| Compound | Space group | Functional | Calculated band gap [eV] | expt. |
|---|---|---|---|---|
| orthorhombic Ba25F54Pb | Imm2 | DFT-r2SCAN | 2.82 | - |
| tetragonal CuLiMgS4Sn | I-4 | DFT-HSE06 | 2.48 | - |
| monoclinic Ba4F20Nb3 | Cc | DFT-HSE06 | 1.96 | - |
| tetragonal HfMgN2 | I41/amd | DD-RSH-CAM with spin-orbit coupling | 1.94 | - |
| rhombohedral O48SeTe15 | R-3 | r2SCANh | 2.76 | - |
| orthorhombic As3Br2ClZn6 | Pbam | DFT-HSE06 | 2.47 | - |
| monoclinic Hf4O13V2 | C2/c | DFT-HSE06 | 3.67 | - |
| orthorhombic Au2O19Si9 | Cmcm | DFT-HSE06 | 4.34 | - |
| tetragonal LuO4U | I41/amd | DFT-HSE06 | 2.60 | - |
| trigonal Ba3MgO8Si2 | P-3m1 | DFT-HSE06 | 6.57 | - |
| BaTcO3 | P63/mmc | DFT-HSE06 | 2.87 | - |
| hexagonal BCLi | P-6m2 | r2SCAN+rVV10 | 0.00 | - |
| orthorhombic LuO4Pu | Fddd | DFT-r2SCAN | 0.82 | - |
| orthorhombic AlBa2KO4 | Pnma | DFT-HSE06 | 5.26 | - |
| monoclinic Ca5Mg4O24V6 | C2 | DFT-HSE06 | 4.97 | Ca5Mg4O24V6 (Ia-3d): optical gap = 2.59 eV (powder, undoped, UV-vis diffuse reflectance) |
| cubic O7V2Y2 | Fd-3m | DFT-r2SCAN | 0.00 | - |